{"compound": "BaCa2Ge3O9", "space_group": "P-1, No. 2", "method": "r2SCAN meta-GGA", "shear modulus [GPa]": 38.4, "Young's modulus [GPa]": 99.1, "Poisson ratio": 0.29, "density [g/cm³]": 4.48, "hydrostatic bulk modulus [GPa]": 79.0, "universal anisotropy index": 0.33}